Computed values

Ti<sub>4</sub>MnTe<sub>4</sub> in I4/m by PBEsol+DMFT → largest paramagnetic-state d-shell local moment at long times 2.295 Bohr magnetons, max. instantaneous d moment 2.794 Bohr magnetons
CoGa<sub>2</sub>Al<sub>6</sub> in P-62m by PBEsol+DMFT → largest paramagnetic-state d-shell local moment at long times 0.042 Bohr magnetons, max. instantaneous d moment 1.297 Bohr magnetons, quasiparticle mass renormalization 1.052
TiVN in P3m1 by PBEsol+DMFT → largest paramagnetic-state d-shell local moment at long times 0.197 Bohr magnetons, max. instantaneous d moment 1.857 Bohr magnetons
MnGaGe in P4/nmm, Li substituting for Ga, 1 in 8 by PBEsol+DMFT → largest paramagnetic-state d-shell local moment at long times 2.600 Bohr magnetons, max. instantaneous d moment 3.025 Bohr magnetons
Ru<sub>2</sub>Co<sub>5</sub>, (0001) slab, approx. thickness: 14 Å, orientation: {111} (parent cubic basis), substitution: Ir for outermost Ru by PBEsol+DMFT → largest paramagnetic-state d-shell local moment at long times 0.802 Bohr magnetons, max. instantaneous d moment 1.636 Bohr magnetons, quasiparticle mass renormalization 1.995
FePd<sub>5</sub> in Cmmm, (010) surface, slab thickness = 5.7 Å by PBEsol+DMFT → largest paramagnetic-state d-shell local moment at long times 2.985 Bohr magnetons, max. instantaneous d moment 3.088 Bohr magnetons
RuNbO4 in I41md by PBEsol+DMFT → largest paramagnetic-state d-shell local moment at long times 0.711 Bohr magnetons, max. instantaneous d moment 1.455 Bohr magnetons
FePt<sub>5</sub>Ni<sub>6</sub> in Immm by PBEsol+DMFT → largest paramagnetic-state d-shell local moment at long times 2.762 Bohr magnetons, max. instantaneous d moment 2.929 Bohr magnetons
VCrRu<sub>2</sub> in P4/mmm by PBEsol+DMFT → largest paramagnetic-state d-shell local moment at long times 2.104 Bohr magnetons, max. instantaneous d moment 2.795 Bohr magnetons
MoN in Pm-3m, O substituting for N, 1 in 12 by PBEsol+DMFT → largest paramagnetic-state d-shell local moment at long times 0.107 Bohr magnetons, max. instantaneous d moment 1.704 Bohr magnetons
RhCo<sub>5</sub>Ni<sub>2</sub> in Pmmn by PBEsol+DMFT → largest paramagnetic-state d-shell local moment at long times 0.890 Bohr magnetons, max. instantaneous d moment 1.654 Bohr magnetons, quasiparticle mass renormalization 2.208
Ba<sub>2</sub>La<sub>2</sub>CoTe<sub>2</sub>O<sub>12</sub> in R-3 by PBEsol+DMFT → largest paramagnetic-state d-shell local moment at long times 2.847 Bohr magnetons, max. instantaneous d moment 2.877 Bohr magnetons